formula & space group & system & expt. & method & remark & result \\
\hline
trigonal Hf4CN & P-3m1, no. 164 & (01-14) slab & - & r2SCAN & - & surface formation energy 2.00 J m-2 \\
cubic TcNi7 & Fm-3m, no. 225 & - & - & Meep, on r2SCAN & - & polarization extinction ratio (PER) of the wire grid at 193 nm 13.4 dB; 193 nm transmittance as a wire-grid polarizer 25 % \\
monoclinic ScMoO2 & C2/c, no. 15 & - & - & r2SCAN+U & - & B0 141 GPa \\
trigonal CaCrTeO6 & P-31c, no. 163 & - & - & r2SCAN & - & maximum on-site magnetic moment 1.64 Bohr magnetons; saturation magnetization 0.00 T; FM stabilisation energy against the most favourable competing order -1 meV per magnetic atom \\
orthorhombic SrCaSn & Pnma, no. 62 & - & - & r2SCAN+rVV10 & - & B0 33 GPa \\
HoMgIn & P-62m & - & - & r2SCAN & 4f moments left out & net magnetic moment μ 0.00 Bohr magnetons per atom \\
cubic Sc4RhAl3 & Im-3m, no. 229 & - & - & r2SCAN & - & volume per atom 18.5 Å3/atom \\
hexagonal HfWSi & P-62m, no. 189 & - & - & r2SCAN, for the best-conducting or the mean polarisation & above a zero of ε1 at 1.15 eV that is too damped to count & ħω_p of the lowest plasmon (most conductive polarisation or polarisation average) 21.37 eV \\
rock-salt LaN & - & - & - & r2SCAN & - & net magnetic moment μ 0.00 Bohr magnetons per atom \\
Gd3InN & Pm-3m & (211) surface & - & r2SCAN & - & work function 2.69 eV \\
monoclinic LiMgAg3 & P2_1/m, no. 11 & (20-1) slab & - & r2SCAN & - & work function 3.98 eV \\
aragonite-type SrCO3 & - & temperature: 300, mass of: Sr, mass: 207.2 & - & Boltzmann equation in r2SCAN, with Sr's mass set to 207.2 & - & off-diagonal share of the phonon thermal conductivity at 300 K from r2SCAN Boltzmann transport with one atomic species assigned a different mass 7.12 %; 4-phonon to total scattering rate ratio τ_4ph⁻¹/τ_tot⁻¹ for heat-carrying modes with one element's mass rescaled (phonon BTE, r2SCAN, 300 K) 10.5 %; phonon mean free path at 50% cumulative lattice thermal conductivity at 300 K (BTE, r2SCAN, one element's mass changed) 22.5 nm; BTE-calculated LTC along the a axis at 300 K using r2SCAN with one element assigned a different mass 2.77 W/(m K); b-axis lattice thermal conductivity at 300 K (BTE, r2SCAN) with the atomic mass of one element changed 2.88 W/(m K); c-axis lattice thermal conductivity at 300 K from the Boltzmann transport equation in r2SCAN with the atomic mass of one element altered 2.90 W/(m K) \\
orthorhombic Mn2SiO4 & Pnma, no. 62 & (100) slab & - & r2SCAN+U & - & surface formation energy 0.84 J m-2 \\
orthorhombic LiGaO2 & Pna2_1, no. 33 & - & - & strained cells' stresses (r2SCAN) & - & AMSET input longitudinal modulus 163 GPa \\
Lu2BeO4 & Pnma & - & - & r2SCAN & - & B0 135 GPa \\
NbRuSb half-Heusler & - & temperature: 300 & - & Boltzmann equation in PET-MAD, on a structure that the potential relaxed and DFT didn't & - & MLIP-BTE ⟨κ_lat⟩ at 300 K 17.11 W/(m K); largest principal value of the lattice thermal conductivity tensor at 300 K (machine learning interatomic potential, phonon BTE) 17.11 W/(m K); lattice thermal conductivity along the least conductive direction at 300 K (BTE, machine-learned potential) 17.11 W/(m K); highest-to-lowest directional ratio of lattice thermal conductivity κl at 300 K obtained by solving the BTE with a machine learning potential (MLP) 1.00; mean phonon thermal conductivity κph at 300 K for isotopically pure material (Boltzmann transport, machine-learned force field) 17.50 W/(m K); MLIP-BTE average phonon linewidth normalized by frequency at 300 K 0.50 % \\
cubic Ti2VW & Fm-3m, no. 225 & - & - & Meep, on r2SCAN & - & dense-line contrast of the mask 91.9 %; best focus (BF) difference between two pitches on the photomask 15.7 nm \\
monoclinic Cu2CoSiO5 & C2/m, no. 12 & - & - & r2SCANh & - & net magnetic moment μ 0.00 Bohr magnetons per atom \\
orthorhombic Sr3Ga2O6 & Cmc2_1, no. 36 & (100) slab & - & r2SCAN & - & IP 5.14 eV \\
orthorhombic Pd8GaGe2 & Immm, no. 71 & - & - & r2SCAN & - & volume per atom 15.0 Å3/atom \\
Ti2SnC MAX phase & - & (10-12) slab & - & r2SCAN & - & work function 3.39 eV \\
Rb2HfS3 & Pnma & - & - & r2SCAN+rVV10 & - & ΔEf -1.74 eV/atom \\
cubic CaY2O4 & Fd-3m, no. 227 & - & - & HSE06 & - & volume per atom 15.7 Å3/atom \\
orthorhombic Y2Ir2Sn & Immm, no. 71 & - & - & r2SCAN+rVV10, from the Fermi surface & - & mean free-carrier plasma frequency ωpl 3.92 eV \\
ScGaO3 & C2/m & gap: HSE06, wavelength: 589, thickness: 500 & - & r2SCAN with independent particles and HSE06's gap & - & spread in the absorption edge across light polarizations 0.38 eV; α(589 nm) 0.00 per μm; photovoltaic efficiency limit for an absorber thickness of 500 nm 0.0 %; IPA optical dielectric constant 3.56; Abbe number (νd) 42.7 \\
tetragonal CaRhBi2 & P4/nmm, no. 129 & - & - & PBEsol & - & ΔEf -0.51 eV/atom \\
hexagonal Fe3GeTe2 & P6_3/mmc, no. 194 & - & density 7.3 g/cm³ (hexagonal, calculated from X-ray cell) & r2SCAN & - & crystallographic density Dx 6.77 g cm⁻³; E_compound − E_competing phases 33 meV atom⁻¹; cohesive energy 3.81 eV/atom; DOS(EF) 0.42 per eV per atom \\
hexagonal RbYTe2 & P6_3/mmc, no. 194 & - & - & r2SCAN & - & crystallographic density Dx 4.74 g cm⁻³; E_compound − E_competing phases -127 meV atom⁻¹; cohesive energy 4.01 eV/atom \\
RbTl2Sn2 & I4/mmm & (112) surface & - & r2SCAN+rVV10 & - & work function 3.77 eV \\
trigonal WSeS & P-3m1, no. 164 & - & - & AMSET without the carriers' screening of phonons (r2SCAN's bands fitted to HSE06's, with spin-orbit coupling) & - & AMSET-predicted Seebeck coefficient α at nh = 10¹⁹ cm⁻³ and T = 300 K 287 μV/K; inverse hole lifetime due to polar phonons in the impurity-free crystal at 300 K 1.1 per ps; relative contribution of polar optical phonons to hole scattering in the pure crystal at 300 K 26 % \\
tetragonal W2B & I4/mcm, no. 140 & - & formation enthalpy -66.9 kJ/mol (tetragonal, 298 K) & r2SCAN & - & ΔEf -0.27 eV/atom \\
alpha-CaAlF5 & - & - & - & r2SCAN & - & modulus of elasticity in shear 40 GPa; Young's modulus (Y) 105 GPa \\